Ge2LiN6NaSi2 (space group Cm, #8), C(N) (next to 2 Ge), C doping level: 16.7%
functional: GGA-PBE
net μ_spin per cell: 1 Bohr magnetons
maximum spin magnetic moment on a single atom: 0.415 Bohr magnetons

AlAsGaSb (space group Cm, #8)
functional: rVV10
remark: doubtful: it includes the strain energy of another functional's geometry
heat of formation: -0.24 eV/atom

rock salt SrTe (space group Fm-3m, #225), (110) surface, 18.7 Å thick film
functional: GGA-PBE
remark: doubtful: it includes the strain energy of another functional's geometry
E_surf: 0.57 J/m²

BaSi4Sr (space group P2/m, #10), v(Si)^{0} (site 1 of 2), 24-atom cell, chemical potentials of the pure elements
functional: PET-MAD-S 1.6 (machine-learned potential)
formation energy: 0.60 eV

Ge3N8Si3 (space group Cc, #9), C(N) (site 4 of 8), sublattice concentration 1/16
functional: GGA-PBE
remark: doubtful
net μ_spin per cell: 0.500 Bohr magnetons
maximum spin magnetic moment on a single atom: 0.201 Bohr magnetons

Pb3S3SeSn3Te2 (space group Cm, #8), v(S)^{0} (site 2 of 2), 36-atom simulation cell
functional: r2SCAN+rVV10
calculated energy gap between occupied and unoccupied states: 0.000 eV

BeZn5 (space group R32, #155)
functional: GGA-PBEsol
mass per unit volume: 7.117 g/cm3
average distance from each atom to its closest neighbor: 2.585 angstrom
unit-cell edge length a: 4.494 angstrom
unit-cell edge length c: 13.44 angstrom
average bond length from Be to its 12 closest atoms: 2.642 angstrom
average bond length from Zn to its 12 closest atoms: 2.646 angstrom

β-Ag2Te (space group P21/c), Bi substituting for Te, 1 in 8
functional: r²SCAN
unit-cell edge length a: 7.994 angstrom
lattice constant b: 4.500 angstrom
unit-cell edge length c: 9.086 angstrom
avg. dopant–NN distance (8 neighbors): 2.986 angstrom
per-atom volume change ΔV/V_0: -0.164 %